First-principles data

Calculations on LiTlZnF4 (P21/m) with DFT-r2SCAN yield a band gap Eg neglecting spin-orbit coupling (r2SCAN) of 4.43 eV.
With DFT-r2SCAN, we obtain for FrAuBr3 (I4/mmm) a band gap Eg neglecting spin-orbit coupling (r2SCAN) of 0.54 eV.
With DFT-r2SCAN, we obtain for barium zincate (Pna21) a band gap Eg neglecting spin-orbit coupling (r2SCAN) of 2.72 eV.
With DFT-r2SCAN, we obtain for RbCaGaF6 (Imma) a band gap Eg neglecting spin-orbit coupling (r2SCAN) of 6.91 eV.
With DFT-r2SCAN, we obtain for C14H17NO2S3 (P-1) a band gap Eg neglecting spin-orbit coupling (r2SCAN) of 2.90 eV.
With DFT-r2SCAN, we obtain for Ba2CaO2F2 (I4/mmm) a band gap Eg neglecting spin-orbit coupling (r2SCAN) of 3.28 eV.
With DFT-r2SCAN, we obtain for Cs3AcAs2O6 (P-3m1) a band gap Eg neglecting spin-orbit coupling (r2SCAN) of 3.81 eV.
Calculations on Rb2SrBe2H8 (R-3m) with DFT-r2SCAN yield a band gap Eg neglecting spin-orbit coupling (r2SCAN) of 4.76 eV.